Calculations on O-vacancy defect near the interface of an amorphous HfO2 film on amorphous Al2O3 (distance to interface 2 = 1.9 Å, in a-Al2O3, nearest neighbors 3 × Al, 1 × Hf) with HSE06 hybrid DFT (remark: one site in one model; a metastable level; a nearby site is lower; a lower state of another sort isn't counted; not converged with the cell's size; a lower structure may be missing; this method missed its lab check; includes rebonding) yield a vertical charge transition level above the VBM of amorphous HfO2 (charge +1 → +2) of 2.43 eV, a reorganization energy in the final charge state, q = +1 → +2 of 2.05 eV and an offset ΔQ of the potential energy minima in the configuration coordinate diagram, +2/+1 of 5.0 amu^½ Å.